Relaxed structures from a DFT study of the aqueous equilibrium [Sc(C4H5O6)(H2O)6]²⁺ ⇌ [Sc(C4H4O6)(H2O)4]⁺ + 2 H2O + H⁺; ligand, in any protonation state: L-tartrate

They can include metastable forms and fragments. Learned potentials proposed many of the starting structures.

A dissolved species (4 C, 19 H, 13 O and 1 Sc atoms, charge +2, singlet), relaxed in B3LYP-D4 in a continuum of water:
37
pbc="F F F"
Sc 1.215 0.518 0.871
O 0.036 0.675 -0.899
C -1.179 0.901 -1.192
O -1.964 1.616 -0.536
C -1.712 0.202 -2.45
O -2.932 0.762 -2.863
C -1.862 -1.337 -2.238
O -0.584 -1.909 -2.07
C -2.769 -1.661 -1.05
O -4.051 -1.669 -1.375
O -2.363 -1.882 0.078
H -0.965 0.317 -3.25
H -2.344 -1.722 -3.148
O 2.533 2.262 1.526
O -0.508 -0.637 1.636
O 3.118 -0.459 1.575
O 1.326 -1.507 -0.136
O -0.119 2.252 1.268
O 2.622 0.945 -0.848
O 1.156 0.652 3.163
H -3.302 1.243 -2.1
H -0.628 -2.859 -2.262
H -4.6 -1.83 -0.582
H 3.487 2.197 1.36
H 2.262 3.134 1.199
H -1.093 -1.114 1
H -1.099 -0.177 2.251
H 3.253 -0.675 2.511
H 3.497 -1.193 1.065
H 0.593 -1.636 -0.786
H 1.311 -2.281 0.449
H -0.365 2.418 2.191
H -0.956 2.161 0.74
H 3.578 0.889 -0.686
H 2.455 0.426 -1.652
H 1.895 1.141 3.559
H 1.059 -0.163 3.681

A dissolved species (4 C, 17 H, 12 O and 1 Sc atoms, charge +2, singlet), relaxed in B3LYP-D4 in a continuum of water:
34
pbc="F F F"
Sc -0.692 1.008 -0.465
O -1.544 -0.243 0.995
C -0.938 -1.043 1.797
O -1.486 -1.8 2.599
C 0.596 -1.011 1.706
O 0.932 -0.012 0.751
C 1.139 -2.38 1.278
O 0.551 -2.718 0.039
C 2.67 -2.361 1.256
O 3.326 -2.065 2.236
O 3.192 -2.707 0.087
H 1.002 -0.753 2.694
H 0.859 -3.106 2.059
O 1.335 1.55 -1.36
O -0.079 -0.735 -1.698
O -1.114 2.422 -2.133
O 0.118 2.718 0.711
O -2.409 2.253 0.368
O -2.577 0.145 -1.504
H 1.041 2.713 1.011
H -0.788 -1.057 -2.276
H -2.675 3.062 -0.1
H 1.509 2.458 -1.653
H -2.014 2.631 -2.432
H -3.282 0.771 -1.734
H 0.772 -3.628 -0.212
H 1.77 0.432 0.952
H -0.552 2.431 -2.924
H -0.417 3.027 1.459
H 1.606 0.97 -2.09
H 0.214 -1.512 -1.159
H 4.168 -2.701 0.143
H -3.002 -0.522 -0.939
H -3.231 1.765 0.539

A dissolved species (4 C, 15 H, 11 O and 1 Sc atoms, charge +2, singlet), relaxed in B3LYP-D4 in a continuum of water:
31
pbc="F F F"
Sc -0.7 0.274 -0.681
O 0.869 -1.065 -1.188
C 1.574 -1.676 -0.307
O 2.682 -2.189 -0.495
C 0.979 -1.675 1.109
O -0.368 -1.215 1.056
C 1.761 -0.715 2.026
O 3.049 -1.166 2.35
C 1.795 0.701 1.445
O 0.957 1.121 0.654
O 2.763 1.485 1.847
H 1.03 -2.681 1.544
H 1.193 -0.631 2.968
O 0.412 1.83 -1.777
O -2.314 1.642 -1.565
O -1.046 -0.378 -2.795
O -2.483 -1.039 -0.601
O -1.69 1.249 1.05
H -0.975 -1.971 0.98
H 3.509 -1.447 1.537
H 3.386 0.993 2.423
H 0.062 2.271 -2.567
H 0.926 2.487 -1.281
H -2.174 2.595 -1.447
H -3.231 1.475 -1.292
H -0.264 -0.711 -3.264
H -1.481 0.258 -3.386
H -2.968 -1.212 -1.424
H -3.148 -0.912 0.095
H -2.652 1.374 1.049
H -1.454 0.929 1.937

A dissolved species (4 C, 19 H, 13 O and 1 Sc atoms, charge +2, singlet), relaxed in B3LYP-D4 in a continuum of water:
37
pbc="F F F"
Sc 0.249 1.564 0.195
O -1.021 -0.031 -0.367
C -1.509 -1.07 0.178
O -1.761 -1.203 1.392
C -1.76 -2.264 -0.749
O -2.587 -3.218 -0.134
C -0.418 -2.916 -1.21
O 0.26 -2.022 -2.064
C 0.459 -3.309 -0.02
O 0.132 -4.487 0.485
O 1.355 -2.613 0.426
H -2.24 -1.899 -1.67
H -0.695 -3.835 -1.748
O -0.902 1.222 2.108
O 1.452 0.002 1.243
O 2.451 2.268 0.247
O 0.307 2.987 -1.526
O 0.436 3.418 1.447
O 1.238 0.469 -1.502
O -1.789 2.611 -0.024
H -2.544 -3.06 0.827
H 0.912 -2.51 -2.591
H 0.677 -4.679 1.274
H -1.262 0.296 2.087
H -0.441 1.337 2.953
H 1.292 -0.118 2.191
H 1.417 -0.902 0.851
H 2.803 2.774 -0.502
H 3.076 1.542 0.4
H 1.058 2.942 -2.139
H 0.127 3.929 -1.375
H 1.133 4.055 1.224
H -0.37 3.932 1.613
H 0.901 -0.449 -1.647
H 2.205 0.428 -1.551
H -2.189 2.568 -0.908
H -2.452 2.243 0.583

A dissolved species with 12 outer waters (4 C, 41 H, 24 O and 1 Sc atoms, charge +2, singlet), relaxed in B3LYP-D4 in a continuum of water:
70
pbc="F F F"
Sc -0.854 0.903 -0.168
O -1.564 0.452 1.899
C -0.872 -0.199 2.756
O -1.203 -0.431 3.925
C 0.45 -0.75 2.21
O 0.715 -0.084 0.989
C 0.306 -2.278 2.013
O -0.903 -2.559 1.346
C 1.542 -2.774 1.263
O 2.592 -2.995 1.852
O 1.383 -2.878 -0.035
H 1.261 -0.561 2.927
H 0.322 -2.744 3.011
O 0.715 1.977 -1.296
O 0.269 -0.675 -1.509
O -1.794 1.006 -2.25
O -0.253 2.731 1.028
O -2.653 2.186 -0.077
O -2.223 -0.897 -0.274
H 0.66 2.707 1.436
H -0.059 -1.009 -2.376
H -2.713 2.77 0.718
H 0.662 2.964 -1.28
H -2.427 1.739 -2.306
H -2.236 -1.279 -1.166
H -1.063 -3.539 1.32
H 1.701 0.097 0.839
H -1.144 1.151 -2.979
H -0.891 2.993 1.723
H 0.782 1.72 -2.241
H 0.486 -1.465 -0.977
H 2.271 -3.01 -0.54
H -1.814 -1.589 0.314
H -3.492 1.66 -0.083
O -4.029 1.203 2.844
H -4.572 1.045 2.049
H -3.15 0.843 2.573
O -1.268 -5.21 1.319
H -0.948 -5.619 0.498
H -2.198 -5.48 1.382
O 3.192 0.511 0.56
H 3.836 -0.123 0.968
H 3.249 0.358 -0.411
O 3.542 -2.91 -1.412
H 3.515 -3.502 -2.179
H 3.45 -1.995 -1.777
O 2.232 2.666 1.985
H 2.702 3.496 1.813
H 2.694 1.985 1.444
O -4.681 0.404 0.121
H -5.332 0.241 -0.577
H -3.981 -0.274 0.001
O 0.329 1.219 -3.95
H 0.342 1.757 -4.756
H 0.278 0.28 -4.235
O -2.615 3.494 2.318
H -3.247 2.823 2.675
H -3.016 4.364 2.466
O -0.232 -1.475 -4.085
H 0.342 -2.196 -4.387
H -1.11 -1.678 -4.445
O 2.978 -0.309 -2.052
H 3.183 0.186 -2.86
H 1.995 -0.328 -1.984
O 0.396 4.653 -0.871
H -0.014 4.26 -0.072
H -0.339 5.041 -1.37
O 4.838 -1.35 1.666
H 5.513 -1.655 1.041
H 4.171 -2.068 1.691

A dissolved species with 12 outer waters (4 C, 43 H, 25 O and 1 Sc atoms, charge +2, singlet), relaxed in B3LYP-D4 in a continuum of water:
73
pbc="F F F"
Sc -0.334 1.122 0.414
O -1.443 -0.656 -0.059
C -1.995 -1.642 0.503
O -2.471 -1.644 1.664
C -2.059 -2.936 -0.312
O -2.944 -3.862 0.269
C -0.636 -3.569 -0.509
O 0.202 -2.752 -1.291
C 0.045 -3.835 0.827
O -0.317 -4.966 1.38
O 0.837 -3.051 1.339
H -2.409 -2.683 -1.325
H -0.806 -4.54 -1.001
O -1.416 0.779 2.386
O 0.986 -0.351 1.522
O 1.79 1.963 0.659
O -0.189 2.455 -1.36
O -0.447 3.153 1.539
O 0.709 -0.034 -1.208
O -2.385 1.904 0.008
H -3.074 -3.588 1.196
H -0.129 -2.749 -2.236
H 0.103 -5.085 2.299
H -1.836 -0.112 2.33
H -0.789 0.733 3.144
H 1 -0.221 2.495
H 0.865 -1.315 1.365
H 2.097 2.744 0.113
H 2.446 1.261 0.535
H 0.603 2.345 -1.937
H -0.248 3.419 -1.174
H 0.216 3.233 2.268
H -1.317 3.236 1.96
H 0.524 -0.997 -1.106
H 1.685 0.057 -1.34
H -2.636 1.763 -0.943
H -3.101 1.457 0.524
O -0.704 -2.589 -3.774
H -0.743 -1.603 -3.831
H -0.059 -2.861 -4.445
O 3.355 -0.01 -1.759
H 3.337 -1.002 -1.72
H 3.952 0.268 -1.047
O 2.128 2.284 -2.886
H 2.147 2.389 -3.849
H 2.625 1.462 -2.69
O 2.99 -2.709 -1.596
H 3.439 -3.116 -0.839
H 2.03 -2.809 -1.405
O -3.086 1.34 -2.55
H -2.281 0.939 -2.958
H -3.281 2.12 -3.091
O -0.011 5.031 -0.427
H -0.244 4.597 0.423
H -0.585 5.807 -0.513
O -0.787 0.14 -3.534
H -0.196 0.184 -2.745
H -0.347 0.67 -4.216
O -4.387 0.587 1.377
H -5.13 0.364 0.796
H -3.952 -0.266 1.565
O 0.698 0.574 4.104
H 0.803 0.266 5.016
H 1.137 1.453 4.039
O 2.596 4.059 -0.794
H 1.774 4.59 -0.74
H 2.534 3.593 -1.656
O 1.669 2.964 3.234
H 2.059 2.635 2.395
H 2.248 3.673 3.553
O 0.669 -5.336 3.768
H 1.232 -6.125 3.824
H 1.244 -4.601 4.037
